Computed values

Substitutional C on the Ga site at the (111) intrinsic stacking fault in GaAs (#216) (charge state +1) was studied in r²SCAN (VASP) (remark: not checked against measurements; uncertain by about 0.005 eV from the potential step across the fault), where its dopant segregation energy at the site closest to the fault plane, taken from the side of the polar fault with the lower dopant energy, negative values meaning segregation is favored equals 0.010 eV and its dopant segregation energy at the most favorable site near the fault, taken from the side of the polar fault with the lower dopant energy, negative values meaning segregation is favored equals -0.027 eV.